Calculated properties

Q: What does r2SCAN-D4//ωB97X-D3(BJ) give for the reactant complex of the gas-phase protolysis TiBr4 + HN(CH3)2 → Ti(N(CH3)2)Br3 + HBr (singlet) (remark: not checked against measurements)?
A: The enthalpy at 298 K relative to the separated reactants is -69.5 kJ/mol.

Task: estimate the ωB97M-V//ωB97X-D3(BJ) result for the gas-phase oxidative insertion of Ru(tmm)(CO)₂ into N₂H₄ to form Ru(NH₂)₂(tmm)(CO)₂ (tmm: trimethylenemethane) (remark: this method missed its lab check on transition metals' reaction enthalpies; a species has a lower, rearranged form).
Answer: reaction enthalpy at 298 K 48.9 kJ/mol, Gibbs energy of reaction at 100 °C and 1 bar 98.4 kJ/mol, Gibbs energy of reaction at 200 °C and 1 bar 111.5 kJ/mol, Gibbs energy of reaction at 300 °C and 1 bar 124.1 kJ/mol and Gibbs energy of reaction at 400 °C and 1 bar 136.2 kJ/mol

Task: estimate the rev-vdW-DF2 result for the reaction CH3CH2I* → CH3CHI* + H* on Ru(0001) (remark: this method missed its lab check; only an estimate, as no saddle converged; further bonds break past the saddle; the top lies below the separated reactants or products).
Answer: activation barrier from the adsorbed reactant 0.15 eV and energy of the transition state relative to the gas-phase reactant -1.28 eV

Task: estimate the B3LYP-D4/C-PCM result for the second transition state in the aqueous cleavage of the Si-N bond of SiF3-NHSiH3 (a cluster model of silicon nitride) by HF with H3PO4 (3 further explicit waters, etchant at 1 mol/L, its parts already together, associative path; at this point: H transfer).
Answer: Si-N distance (bond to the leaving group) 1.781 Å and magnitude of the imaginary frequency 916 cm-1

Task: estimate the a collision-limit estimate on CCSD(T)//PBE0-D3(BJ) result for the gas-phase reaction Ge(NH2)4 → Ge(NH2)3 + NH2 (remark: not checked against measurements).
Answer: log10 of an upper bound on the high-pressure rate constant in s⁻¹ (200 °C) -22.0, log10 of an upper bound on the high-pressure rate constant in s⁻¹ (300 °C) -14.9 and log10 of an upper bound on the high-pressure rate constant in s⁻¹ (400 °C) -9.8

Q: What does PW6B95-D3(BJ)//ωB97X-D3(BJ) give for the gas-phase proton-transfer reaction MoCl₅ + CH₃OH → Mo(CH₃O)Cl₄ + HCl (remark: the same calculation in ωB97M-V missed its lab check on activation energies)?
A: The activation enthalpy at 298 K (from separated reactants, doublet path) is 2.0 kJ/mol.

Q: What does LDA give for 5-layer MoSe₂ with AbA BcB AbA BcB AbA stacking (bottom-up stacking notation, uppercase anions) (remark: not checked against measurements)?
A: The spacing between the facing atomic planes of layers 1 and 2 (from the bottom) is 3.039 Å, the spacing between the facing atomic planes of layers 2 and 3 (from the bottom) is 3.049 Å, the spacing between the facing atomic planes of layers 3 and 4 (from the bottom) is 3.049 Å and the spacing between the facing atomic planes of layers 4 and 5 (from the bottom) is 3.039 Å.

Task: estimate the optB88-vdW//r2SCAN+rVV10 result for the reaction HfI4 → HfI4* (between the inhibitors) at a full inhibitor layer of bis(dimethylamino)dimethylsilane (bound by SiMe2(NMe2)2 → SiC4H12N* + C2H6N*; 1.3 per nm²) on clean (110) surface of tungsten (1.48 nm² surface unit cell) (remark: not checked against measurements; the inhibitors move aside, over an unknown barrier).
Answer: reaction energy (from the separated reactants to the adsorbed products) -1.06 eV

Q: What does r2SCAN+rVV10 give for the band of the Ge-H stretch of GeH bonded to three Ge (2 modes per cell) at the reacting site after the step SiH4(g) → SiH3* + H* (at two bonded surface atoms (bare Ge and bare Ge)) on H-terminated Ge(110) (apart from the reaction site) (1.4 nm² supercell) (remark: the product may have lower forms)?
A: The harmonic wavenumber (intensity-weighted mean) is 2043 cm-1, the anharmonic wavenumber (Morse estimate) is 1962 cm-1 and the harmonic wavenumber with D in place of H is 1455 cm-1.

Q: What does r2SCAN+rVV10 on r2SCAN geometries give for cleavage along a (111) plane doped with Sn at Si sites in cubic Si (silicon) in No. 227 (1 Sn per 4 primitive in-plane unit cells (planar density 1.95 × 10¹⁴ cm⁻²), electrically neutral cell, fracture plane between layers initially 2.36 Å apart) (remark: not checked against measurements; may depend on the slab's thickness; less certain, as the guest may lift the face's reconstruction)?
A: The change in the relaxed work of separation per Sn atom (its segregation energy from the crystal to the new surface, negative if it embrittles) is -0.75 eV, the relative change in the relaxed work of separation (from the pure crystal's) is -7.1 % and the relaxed work of separation (both faces together) is 3.07 J/m².

Q: What does r2SCAN+rVV10 give for the ligand transfer F* + AlCl(CH3)2 → CH3* + AlFCl(CH3), which hands CH3 to a top Al atom (originally bonded to 5 F) on α-AlF3(01-12) at its fivefold site (1.92 nm² cell)?
A: The zero-point correction to the adsorption energy before reaction is 0.06 eV and the zero-point correction to the reaction energy (from the separated reactants to the separated products) is 0.01 eV.

Q: What does r2SCAN give for Ag migration by the vacancy mechanism in HfN in Fm-3m (on Hf's site, paired with a vacancy of Hf) (remark: this method missed its lab check)?
A: The activation energy of diffusion at a fixed vacancy concentration is 3.66 eV.

Task: estimate the B3LYP-D4/C-PCM result for the first transition state in the aqueous cleavage of the Si-O bond of Si(OH)3-OSiH3 (a cluster model of SiO2) by NH2OH (by its O) (3 further explicit waters, etchant at 1 mol/L, associative path; at this point: Si-O forms).
Answer: Si-O distance (bond to the leaving group) 1.666 Å, magnitude of the imaginary frequency 126 cm-1, Si-O distance (forming bond) 2.383 Å and angle between the forming bond and the bond to the leaving group 175 degrees

Q: What does HSE06 ΔSCF on r2SCAN+rVV10 geometries give for a surface O atom (bonded to 4 La; 0.8 Å below the adsorbate-free surface's top heavy atom; one of 3 alike) beside the adsorbed product of the step HfCl4 → HfCl3* + Cl* on bare hexagonal La2O3(0001) (coverage 0.83 per nm²) (remark: its lab check passed, but had no case like this; the product may have lower forms; a little less sure, as it converged slowly)?
A: The core-level O 1s binding energy (from the vacuum level of the adsorbate-free surface, calibrated to one measured line) is 533.04 eV.

Task: estimate the PBEsol result for polar orthorhombic (Pca21) Hf₀.₅Zr₀.₅O₂ with Er on 6.25% of the cation sites and compensating vacancies on 1.56% of the O sites (σ = 0, Hf₁₅Zr₁₅Er₂O₆₃ SQS (one configuration), monodomain, direction 1 = longest axis, direction 3 = +P defined from the fluorite structure) (remark: not checked against measurements).
Answer: elastic constant C44 81 GPa, elastic constant C55 78 GPa and elastic constant C66 113 GPa

Q: What does r2SCAN-D4//ωB97X-D3(BJ) give for gaseous SiHFI (name: fluoroiodosilyl radical) (remark: not checked against measurements)?
A: The vertical ionization energy is 8.78 eV, the vertical electron affinity is 1.33 eV, the adiabatic electron affinity is 2.18 eV and the anion vertical detachment energy is 2.73 eV.

Task: estimate the LDA result for layered hexagonal (held flat) AlN with Hf on 12.5% of the cation sites and compensating vacancies on 4.17% of the cation sites (stress-free, one quasi-random Al40Hf6N48 cell) (remark: not checked against measurements).
Answer: lattice constant a 3.332 Å and lattice constant c 4.193 Å

Task: estimate the r2SCAN+rVV10 result for AlMe3 adsorbed on bare zinc-blende ZnS(110) (coverage 0.82 × 10¹⁴ cm⁻², molecular state).
Answer: net Bader charge on the adsorbate 0.23 e and vacuum level shift on adsorption -0.34 eV

Q: What does LAK + Landauer transport give for the (20-23)[1-210] symmetric tilt grain boundary in AlB2-type TiB2 (remark: the same calculation in r2SCAN missed its lab check on pure metals' clean boundaries)?
A: The specific resistance is 4.81 fΩ m², the mean electron reflection probability is 61.5 % and the Landauer conductance per area is 0.1277 ×10¹⁵ S/m².

Q: What does r2SCAN+rVV10 give for Lu,Nb co-doped antipolar orthorhombic Pbca HfO₂ with 3.12% Lu and 3.12% Nb on the cation sites (unstressed, disorder represented by a single Hf₃₀LuNbO₆₄ quasirandom cell)?
A: The effective coordination number of O is 3.4 and the mean bond length of O is 2.130 Å.

Q: What does rev-vdW-DF2 give for a (110)-oriented surface of orthorhombic ScSi (scandium monosilicide) in No. 63 (outer planes as cut: Sc/Si/Si/Sc at depths of 0.0/1.0/1.6/2.7 Å, axes: 4.0 × 9.9 × 3.7 Å) (remark: not checked against measurements)?
A: The work function is 2.9 eV.

Q: What does one-shot HSE06 on r2SCAN+rVV10 orbitals and geometries give for a freestanding rutile-type GeO₂ (P42/mnm) nanosheet with (101) faces and a thickness of 6 cation layers (+2% in-plane biaxial strain, unpassivated) (remark: not checked against measurements; the k-mesh can miss a band edge)?
A: The ionisation energy (mean of both faces) is 9.66 eV, the electron affinity (mean of both faces) is 5.79 eV and the calculated band gap (counting any surface states) is 3.9 eV.

Q: What does PBEsol give for antipolar o-Hf₀.₅Zr₀.₅O₂ (Pbca) with 18.8% Sc cation substitution compensated by 4.69% vacancies on the O sublattice (unstressed, disorder represented by a single Hf₁₃Zr₁₃Sc₆O₆₁ quasirandom cell) (remark: not checked against measurements; the polar phase is strongly distorted; a more distorted form of the stress-free polar phase is lower)?
A: The energy relative to the polar Pca21 phase is -5.7 meV per formula unit.

Task: estimate the r2SCAN result for an O atom (bonded to 1 In, 1 Ga and 1 Zn; to 2 In, 1 Ga and 1 Zn without the defect; 2.78 Å from the defect) at an O vacancy (charge +2; the missing O was bonded to 1 In and 3 Zn; nearest metals Zn at 1.8 Å, Zn at 2.7 Å, In at 3.1 Å, Zn at 3.5 Å and Ga at 3.6 Å) in amorphous In-Ga-Zn oxide (In:Ga:Zn = 2:1:2) (remark: not checked against measurements; a learned potential made the glass; includes a lasting rearrangement of the glass; without the cell's charged background, about 0.2 eV higher per unit of positive charge; with the core hole its sign may differ).
Answer: initial-state O 1s binding-energy shift (relative to its element's mean in the defect-free film) -0.46 eV and initial-state O 1s binding-energy shift (relative to the same atom without the defect) -0.88 eV